| Formula | Space group | Case | Functional | Remark | Calculated largest energy gap near the Fermi level [eV] | Calculated HOMO-LUMO gap [eV] |
|---|---|---|---|---|---|---|
| GeSi3O8 | P2/m | neutral vacant Si site (Va_Si) (site 2 of 2), 48 atoms/cell | DFT (PBEsol) | doubtful: the moment doesn't fit the electron count, so bands are partly filled on this k-mesh | 3.683 | 0.000 |